Crystal, Symmetry, Case, Theory, "Nearest-neighbour Br–Ge distance, charge state +1 [angstrom]", off-center displacement of Br (charge state +1) [angstrom], "Nearest-neighbour Br–Ge distance, charge state -1 [angstrom]", off-center displacement of Br (charge state -1) [angstrom]
Ge4Se3S, P-1, "Br on Se's site, an ordered alloy, on the 2i site with 3 Ge neighbours at a mean 2.56 Å", HSE06, 2.64, 0.11, 2.62, 0.06